Simulation summary

At the HSE06 on r2SCAN geometries level, a Zn atom (bonded to 5 O; 3.72 Å from the defect) at an O vacancy holding one H (charge -1; as H on metal; the missing O was bonded to 3 In and 1 Ga; nearest metals Ga at 1.5 Å, Zn at 1.9 Å, Ga at 2.2 Å, Zn at 3.2 Å and Ga at 3.3 Å) in InGaZnO₄ in the amorphous phase (remark: such values missed their lab check; a learned potential made the glass; metals trap two of the electrons, and in HSE06 such forms are almost never as stable as charge +1) shows a quadrupole coupling C_Q of ⁶⁷Zn of 4.2 MHz.